Simulation summary

* Ba2AgAu3Sn4 (space group P-4m2, tetragonal): r²SCAN free-carrier plasma energy without interband screening 4.76 eV, lowest of the three principal unscreened plasma energies 3.74 eV, ħω of the lowest plasmon 11.09 eV, plasmonic figure of merit −ε′/ε″ at 633 nm 0.26, solar absorptance of an opaque sample 40 %, luminous transmittance T_lum for a 10 nm thin film 35 %